| formula | symmetry | system | method | remark | result |
|---|---|---|---|---|---|
| Zr2GeTe | P63/mmc | - | PBEsol | - | enthalpy of formation -0.96 eV/atom |
| hexagonal NdPPd | P63/mmc | S in an interstitial position (S_i) | r2SCAN | 4f moments left out | V(host + one S atom) − V(host) 18.7 Å^3; M_tot(host cell + one S atom) − M_tot(host cell) 0.00 Bohr magnetons |
| monoclinic GaNbO4 | C2/m | - | r2SCAN | - | high-frequency dielectric constant ε_∞ (r2SCAN) 4.21 |
| chalcopyrite MgSb2Sn | - | - | HSE06 | - | mean atomic volume 34.6 Å^3/atom |